Computed values

| Crystal | System | Method | Remark | Highest harmonic wavenumber [cm-1] |
|---|---|---|---|---|
| aqueous C6H4O7⁴⁻ | singlet; ligand, in any protonation state: citrate | B3LYP-D4/C-PCM with no outer waters | - | 3124 |
| aqueous [Ru(NO3)3(H2O)3] | octahedral, doublet, ligand bound by 3 O; ligand, in any protonation state: nitrate | B3LYP-D4/C-PCM with no outer waters | - | 3778 |
| aqueous [Ru(NH2OH)2(H2O)4]²⁺ | octahedral, singlet, ligand bound by 2 amine N, protonated at O on N ×2; ligand, in any protonation state: hydroxylamine | B3LYP-D4/C-PCM with no outer waters | - | 3810 |
| aqueous [Ni(NH3)6]²⁺ | octahedral, triplet | B3LYP-D4/C-PCM with no outer waters | - | 3570 |
| [CeF₂(H₂O)₆]²⁺(aq) | DD-8 geometry, singlet | B3LYP-D4/C-PCM with no outer waters | - | 3824 |
| [Ni(C₃H₃O₄)(H₂O)₄]+ (solvent: water) | octahedral, triplet, ligand bound by 2 carboxyl O, protonated at carboxyl O; ligand, in any protonation state: malonate | B3LYP-D4/C-PCM with no outer waters | - | 3824 |
| [RuO₂F(OH)₂]⁻ anion in water | singlet trigonal-bipyramidal complex | B3LYP-D4/C-PCM with no outer waters | a closed shell was kept, though an open one is lower | 3745 |
| [WO₂(C₂H₄NO₂)(OH)(H₂O)]⁰(aq) | distorted octahedral, singlet, ligand bound by 1 O on N and 1 carbonyl O, protonated at amide N; ligand, in any protonation state: acetohydroxamate | B3LYP-D4/C-PCM with no outer waters | - | 3820 |
| [Cu(CHO₂)(H₂O)₅]+ (solvent: water) | octahedral, doublet, ligand bound by 1 carboxyl O; ligand, in any protonation state: formate | B3LYP-D4/C-PCM with no outer waters | - | 3843 |
| [Ce(C₂H₃O₂)(OH)(H₂O)₅]+ (solvent: water) | distorted dodecahedral, doublet, ligand bound by 2 carboxyl O; ligand, in any protonation state: acetate | B3LYP-D4/C-PCM with no outer waters | - | 3864 |
| aqueous [RuF4(H2O)2]²⁻ | octahedral, singlet | B3LYP-D4/C-PCM with no outer waters | - | 3780 |
| [MgF(H₂O)₅]+ (solvent: water) | octahedral coordination, spin singlet | B3LYP-D4/C-PCM with no outer waters | - | 3841 |